Simulation summary

V3NiAu (No. 107) by r2SCAN => intraband plasma frequency 2.93 eV, rms Fermi velocity ⟨v_F²⟩^(1/2) 2.35 ×10⁵ m/s, resistivity–mean free path product (ρλ) 14.9 ×10⁻¹⁶ Ω m², lowest plasma frequency ωp 1.78 eV, maximum Drude plasma frequency 3.36 eV, resistivity × MFP along the best axis 11.6 ×10⁻¹⁶ Ω m²